First-principles data

We ran r2SCAN+rVV10 on the reaction Si2H6(g) → SiH3* + SiH3* (dissociative adsorption; SiH3 goes to the Ge atom and SiH3 to the Si atom) at the two atoms of one dimer (bare Ge and bare Si) on otherwise H-passivated Ge(001)-2×1 surface (2.56 nm² surface cell) (remark: this method missed its lab check on barriers) and found that its barrier height referenced to the adsorbed state is 0.66 eV, its ΔETS with reactants at infinite separation as reference is 0.13 eV, its reverse barrier is 2.49 eV and its overall barrier height, largest energy difference between any state and a later, higher one is 0.66 eV.
When polar orthorhombic (Pca21) ZrO2 with La on 6.25% of the cation sites, Ti on 3.12% of the cation sites and compensating vacancies on 1.56% of the O sites (stress-free, one quasi-random Zr29La2TiO63 cell) is calculated with DFT-PBEsol (remark: not checked against measurements), the ⟨ε∞⟩ is 5.53.
When the gas-phase dissociative electron attachment e⁻ + ZrCl2(OEt) → ZrCl2⁻ + OEt is calculated with CCSD(T)//ωB97X-D3(BJ) (remark: not checked against measurements; a structure keeps a stray imaginary mode), the Eth (thermochemical, 0 K) is 3.85 eV.
When gaseous Hf(OSiH3)Cp2Cl is calculated with ωB97X-D3(BJ), the μ is 3.91 D.
We ran r2SCAN+rVV10 on SiH4 adsorbed on fluorinated MgO(111), with 13.1 bridging F per nm² (coverage 1.09 per nm², intact) and found that its minimum nonbonded Si(ads)···F(surf) distance is 3.05 Å and its largest change in silicon-hydrogen bond length on adsorption is 0.001 Å.
When CH3NH2 adsorbed on Co/Si-terminated CoSi(100) is calculated with rev-vdW-DF2 (remark: this method missed its lab check on binding energies), the harmonic Gibbs free energy of adsorption at 10 Pa and 200 °C is -0.16 eV, the harmonic Gibbs free energy of adsorption at 10 Pa and 300 °C is 0.09 eV and the harmonic Gibbs free energy of adsorption at 10 Pa and 400 °C is 0.33 eV.
When the gas-phase reaction SiI3OC(CH3)(CHC(CH3)(O)) → SiI2OC(CH3)(CHC(CH3)(O)) + I is calculated with r2SCAN+rVV10//PBE0-D3(BJ), the enthalpy change for the reaction at 298 K is 129.8 kJ mol⁻¹.
When the displacement of 2 H2O from [Fe(H2O)6]²⁺(aq) by C2H4NO2⁻(aq) to form [Fe(C2H4NO2)(H2O)4]⁺(aq) (ligand, in any protonation state: glycinate) is calculated with r2SCAN-D4/SMD//B3LYP-D4 with no outer waters (remark: the same calculation in ωB97M-V/SMD missed its lab check; the method's mean absolute error on like measurements is 8.8 log units), the base-10 logarithm of the binding constant K at 25 °C is 12.9.
When the reaction Al* + pyridine(g) → Al(py)* (py = pyridine) at a top Al atom (originally bonded to 5 F) on (11-20)-oriented α-AlF3 (1.39 nm² surface cell) is calculated with rev-vdW-DF2//r2SCAN+rVV10 (remark: not checked against measurements), the reaction energy of the ligand's uptake is -1.87 eV.
When CH3C(CH2)(CH3)N adsorbed on the Mo/N-terminated (001) surface of β-Mo2N is calculated with r2SCAN+rVV10//rev-vdW-DF2 (remark: the same calculation in rev-vdW-DF2 missed its lab check), the formation energy relative to CH4(g), NH3(g) and H2(g) is 2.16 eV.
When the gas-phase reaction Ga(NEtMe)3 → Ga(NHMe)(NEtMe)2 + C2H4 is calculated with transition-state theory on ωB97M(2)//PBE0-D3(BJ) (remark: not checked against measurements), the common logarithm of the unimolecular rate coefficient in the high-pressure limit (s⁻¹), 200 °C is -16.7, the common logarithm of the unimolecular rate coefficient in the high-pressure limit (s⁻¹), 300 °C is -11.5 and the common logarithm of the unimolecular rate coefficient in the high-pressure limit (s⁻¹), 400 °C is -7.8.
When RhZrGe (Pnma) (r2SCAN cell and atomic positions, with c > a > b) is calculated with HSE06 + Boltzmann transport with a constant mean free path (remark: the same calculation in r2SCAN missed its lab check), the ordinary Hall effect (OHE) coefficient in a weak a-axis magnetic field at 295 K (negative for electrons) is -1.81 ×10⁻¹⁰ m³/C, the ordinary Hall coefficient for B ∥ b and ωcτ ≪ 1 at 295 K (RH < 0 for electrons) is 2.06 ×10⁻¹⁰ m³/C, the initial slope dρ_H/dB of the ordinary Hall resistivity at 295 K for B ∥ c (negative if electron-like) is 1.17 ×10⁻¹⁰ m³/C and the orientationally averaged weak-field ordinary Hall coefficient at 295 K is 0.475 ×10⁻¹⁰ m³/C.
We ran r2SCAN-D4/SMD//B3LYP-D4 on H3PO4-facilitated water attack on cluster-modeled SiO2 (Si(OH)F2-OSiH3) with Si-O bond rupture in an aqueous medium (with 3 extra explicit water molecules and 1 M etchant, via an associative route) (remark: this method missed its lab check) and found that its effective activation Gibbs energy at 25 °C (maximum rise above the lowest preceding minimum, reactants included) is 50.2 kJ mol⁻¹ and its log10 of the per-bond transition state theory rate in s⁻¹ at 25 °C in 1 M etchant is 4.0.
When the protonolysis reaction SiH2I2(g) + HCl(g) → SiHClI2(g) + H2(g) is calculated with PBE0-D3(BJ)//ωB97X-D3(BJ) (remark: the same calculation in ωB97M-V missed its lab check on activation energies), the enthalpy of activation at 298 K (singlet pathway, from separated reactants) is 137.6 kJ mol⁻¹.
When Sn on Sb's site at the intrinsic stacking fault on (111) in InSb (F-43m) (charge -1) is calculated with HSE06 on r2SCAN geometries (VASP) (remark: not checked against measurements; uncertain by about 0.005 eV from the potential step across the fault), the dopant segregation energy at the site closest to the fault plane, taken from the side of the polar fault with the lower dopant energy, negative values meaning segregation is favored is 0.016 eV and the dopant segregation energy at the most favorable site near the fault, taken from the side of the polar fault with the lower dopant energy, negative values meaning segregation is favored is 0.001 eV.
When a Ga atom (bonded to 4 O and 1 H; to 4 O without the defect; 2.12 Å from the defect) at interstitial H (charge -1; as H on metal; nearest metals Ga at 1.6 Å, Ga at 2.1 Å, Zn at 2.9 Å, Ga at 3.2 Å and Ga at 3.2 Å) in amorphous 2:1:2 indium-gallium-zinc oxide is calculated with LAK on r2SCAN geometries (remark: such values missed their lab check; a learned potential made the glass; usually not the lowest form at this charge), the ⁷¹Ga NMR quadrupolar coupling parameter C_Q is -15.7 MHz.
When interstitial hydrogen close to the interface of m-HfO2(001) with amorphous SiO2 (3.4 Å from interface 2 in a-SiO2, bonded to 1 O for q = +1 and to 1 Si for q = -1) is calculated with TASK (remark: one site in one model; shallow levels aren't counted; its depth differs with its charge), the stable charge state (EF at VBM of monoclinic HfO2) is 1 e and the lowest-energy charge state with EF at the CBM of monoclinic HfO2 is -1 e.
When the band of the As-H stretch of AsH2 bonded to Si (2 modes per cell) at the reacting site after the step AsH3(g) → AsH2* + H* (at the two atoms of one dimer (bare Si and bare Si)) on bare Si(001) slab with the (2×1) reconstruction (cell area 2.4 nm²) is calculated with r2SCAN+rVV10 (remark: the product may have lower forms), the min. harmonic freq. in the band is 2114 cm⁻¹ and the highest harmonic frequency in the band is 2145 cm⁻¹.
When a tantalum atom occupying a carbon lattice site (Ta_C) in beta-SiC is calculated with G₀W₀@r2SCAN + r2SCAN relaxation energies (remark: spin-orbit coupling matters here, and is left out; less sure for a partly filled d or f shell; an unsure finite-size correction; a charge may not be stable; not converged with the cell's size; not checked against measurements), the (2+/3+) triple donor level above the valence band is 0.82 eV.
When a Ga atom (bonded to 5 O at 1.83 to 2.08 Å) in amorphous 1:2:1 indium-gallium-zinc oxide (quenched sample no. 1, free of defects) is calculated with LAK on r2SCAN geometries (remark: such values missed their lab check; a learned potential made the glass), the ⁷¹Ga NMR quadrupolar coupling parameter C_Q is -17.9 MHz.
We ran DFT (r2SCAN) on an In atom (bonded to 5 O; 3.52 Å from the defect) (the higher in shift of 2 such) at an O vacancy holding two H (charge 0; as two H on metals; the missing O was bonded to 2 In, 1 Ga and 1 Zn; nearest metals Ga at 2.2 Å, Zn at 2.2 Å, In at 2.2 Å, In at 2.3 Å and In at 3.6 Å) in amorphous 10:1:1 indium-gallium-zinc oxide (remark: not checked against measurements; a learned potential made the glass; with the core hole its sign may differ) and found that its initial-state In 1s core-level binding energy shift relative to the In average in the defect-free film is 0.23 eV and its defect-induced initial-state shift in the In 1s binding energy of the same atom is -0.02 eV.
When a lithium atom occupying an indium lattice site (Li_In) in c-In2O3 (defect charge -1, S = 1/2, In position (6 × O, d_avg = 2.19 Å), ~C1 point symmetry) is calculated with hybrid DFT (HSE06) (remark: this charge is never the stable one), the integrated spin density summed over all In sites is -0.02 electrons, the integrated spin density summed over all Li sites is 0.00 electrons and the integrated spin density summed over all O sites is 1.02 electrons.
We ran r2SCAN-D4/SMD//B3LYP-D4 with no outer waters on the aqueous conversion of [Ti(H3SiO4)(OH)3(H2O)2] (distorted octahedral, singlet, ligand bound by 1 O, protonated at O ×3) to [Ti(H3SiO4)(OH)3(H2O)] (trigonal bipyramidal, singlet, ligand bound by 1 O, protonated at O ×3) (balanced by liquid water; ligand, in any protonation state: silicate) (remark: not checked against measurements) and found that its standard free energy change ΔG° at 25 °C is -2.2 kJ mol⁻¹.
When the reaction O-[C3H9Si]* + Ta(NMe2)5 → O-Ta(NMe2)4* + [C3H9Si]NMe2 (Ta(NMe2)5 = pentakis(dimethylamido)tantalum) at a full inhibitor layer of (dimethylamino)trimethylsilane (bound by SiMe3(NMe2) + H* → SiC3H9* + C2H7N; 2.8 per nm²), less one molecule per cell, on a-SiO2 (4.1 OH/nm²) (surface cell area 1.45 nm², p = 10 Pa) is calculated with transition-state theory on HSE06-D3(BJ)//r2SCAN+rVV10 (remark: not checked against measurements; a higher saddle may lie on the way; one patch of a glass that a learned potential made; the slab has a lower form; with estimated vibrations), the lg(k/s⁻¹) for the reaction starting from the adsorbed state, 250 °C is -19.6.
When BMe3 adsorbed on bare Cu(111) (molecular adsorption, coverage 1.14 nm⁻²) is calculated with r2SCAN+rVV10, the net Bader charge of the adsorbate is -0.07 e and the ΔWF on adsorption is -0.51 eV.
We ran RPBE on r2SCAN geometries on nickel diffusing by the vacancy mechanism in Ta4N3 (I4/mmm) (ordered compound, not a random alloy, X_Ta–V_Ta pair (X = migrating atom)) (remark: the same calculation in r2SCAN missed its lab check) and found that its extrinsic diffusion activation energy (fixed vacancy concentration) is 3.68 eV.
We ran DFT (LDA) on a bilayer of WSSe (S-W-Se from the bottom) on MoSSe (S-Mo-Se from the bottom) midway between AbA BcB and AbA CaC stacking (sites lettered from the bottom, anions in capitals, strained to a common lattice) (remark: not checked against measurements) and found that its relative energy with respect to AbA BcB stacking is 22.74 meV per unit cell, its d_int (distance between the layers' facing atomic planes) is 3.137 Å and its potential step (top vacuum minus bottom vacuum) is 1354.8 mV.
We ran ωB97M-V/SMD//B3LYP-D4 with 12 explicit outer waters on the aqueous equilibrium [In(H2O)6]³⁺ + P2O7⁴⁻ ⇌ [In(HP2O7)(OH)(H2O)3]⁻ + 2 H2O (ligand, in any protonation state: pyrophosphate) (remark: this method missed its lab check; the method's mean absolute error on like measurements is 1.8 log units) and found that its base-10 logarithm of the binding constant K at 25 °C is 13.3 and its ΔG°_rxn(25 °C) is -76.1 kJ mol⁻¹.
We ran LAK on r2SCAN geometries on an O atom (bonded to 2 Ga and 1 Zn at 1.81 to 1.95 Å) in amorphous 2:3:1 indium-gallium-zinc oxide (quenched sample no. 2, free of defects) (remark: such values missed their lab check; a learned potential made the glass) and found that its ¹⁷O quadrupolar coupling constant C_Q is 3.87 MHz.
When gaseous RhH(chd)⁻ (doublet, anion of: (1,3-cyclohexadiene)hydridorhodium) is calculated with ωB97X-D3(BJ), the zero-point energy correction is 3.491 eV.
We ran r2SCAN+rVV10 on Hf0.5Zr0.5O2:Al (Pca2₁, 6.25% cation-site substitution, 1.56% of O sites vacant for charge balance) ((001) epitaxial film, biaxial strain of -3%, alloy modelled by one Hf15Zr15Al2O63 SQS, spatially uniform switching where the spacer layers turn polar and the polar layers turn into spacers) (remark: not checked against measurements) and found that its energy barrier for polarization reversal is 54.4 meV per formula unit, its energy offset of the reversed-polarization state from the starting state, without dopant migration is 36.5 meV per formula unit and its half the switched polarization along c is 52.7 μC/cm².
When the gas-phase reaction MgCp(NEtMe) → MgCp + NEtMe is calculated with a collision-limit estimate on r2SCAN-D4//PBE0-D3(BJ) (remark: not checked against measurements), the log10 of the upper limit to the high-pressure-limit rate constant (s⁻¹) at 200 °C is -10.6, the log10 of the upper limit to the high-pressure-limit rate constant (s⁻¹) at 300 °C is -5.6 and the log10 of the upper limit to the high-pressure-limit rate constant (s⁻¹) at 400 °C is -2.0.